When GaAs (F-43m) is measured, the formation enthalpy is -17 kcal/mol (298 K). PBE+D3 predicts that SC16 gallium monoarsenide (No. 205) (remark: doubtful: it includes the strain energy of another functional's geometry) has a formation energy from the elements of -0.24 eV atom⁻¹.
MACE-MPA-0 (machine-learned potential) gives CdPb₃S₂Te₂ (No. 123) a formation energy from the elements of -0.38 eV atom⁻¹.
MACE-MPA-0 (machine-learned potential) predicts that AgNi₂Sn (No. 216) has a formation energy from the elements of 0.10 eV atom⁻¹.
PW91 predicts that Hf₃MoN₄ (No. 65) (remark: doubtful: it includes the strain energy of another functional's geometry) has a formation energy from the elements of -1.43 eV atom⁻¹.
PBE predicts that Er6Co2Sn (Immm) has a formation energy from the elements of -0.36 eV atom⁻¹.
PBEsol gives CdHg₄S₅ (No. 160) a formation energy from the elements of -0.26 eV atom⁻¹.
PBE+U gives Mg₃NiO₆Tl (No. 167) a formation energy from the elements of -1.83 eV atom⁻¹.
PBE+D3 predicts that Ga₄SSe₂Te (No. 156) (remark: doubtful: it includes the strain energy of another functional's geometry) has a formation energy from the elements of -0.55 eV atom⁻¹.
r2SCAN predicts that ZrMo3N4 (C2/m) (remark: doubtful: it includes the strain energy of another functional's geometry) has a formation energy from the elements of -0.65 eV atom⁻¹.
PBE+U predicts that O₆Sr₂VW (No. 225) has a formation energy from the elements of -2.81 eV atom⁻¹.
MACE-MPA-0 (machine-learned potential) gives a 2D sheet of NbSeTe a formation energy from the elements of -0.68 eV atom⁻¹.
PBE gives BrGa₂P (No. 187) (remark: doubtful: it includes the strain energy of another functional's geometry) a formation energy from the elements of -0.29 eV atom⁻¹.
PBEsol predicts that Ge₃N₈Sn₃ (No. 6) (remark: doubtful) has a formation energy from the elements of 0.09 eV atom⁻¹.
PBE+U predicts that Na2CrF5 (C2/c) has a formation energy from the elements of -3.07 eV atom⁻¹.
PET-OMat-S (machine-learned potential) predicts that Ge₄S₅Zn (No. 139) has a formation energy from the elements of -0.27 eV atom⁻¹.
BLYP predicts that Sr2GeReO6 (P-3m1) (remark: not the ground state; doubtful: it includes the strain energy of another functional's geometry) has a formation energy from the elements of -1.97 eV atom⁻¹.
PBEsol gives Se₄VZr (No. 7) a formation energy from the elements of -0.85 eV atom⁻¹.
MACE-MPA-0+D3(BJ) (machine-learned potential) predicts that RbK5I6 (C2/m) has a formation energy from the elements of -1.78 eV atom⁻¹.
PBE gives FeNi₃ (No. 139) a formation energy from the elements of -0.07 eV atom⁻¹.
PBEsol predicts that Al₂GaO₆Sc (No. 121) has a formation energy from the elements of -2.63 eV atom⁻¹.
WC predicts that ZrTiSe4 (P-4m2) (remark: doubtful: it includes the strain energy of another functional's geometry) has a formation energy from the elements of -0.93 eV atom⁻¹.
LDA gives GeIrNiSi (No. 6) (remark: doubtful: it includes the strain energy of another functional's geometry) a formation energy from the elements of -0.51 eV atom⁻¹.
PET-OMAD-S (machine-learned potential) gives CNa₆Se (No. 47) a formation energy from the elements of 0.18 eV atom⁻¹.
vdW-DF2 predicts that As₂GaIn₂P₅ (No. 160) (remark: doubtful: it includes the strain energy of another functional's geometry) has a formation energy from the elements of 0.08 eV atom⁻¹.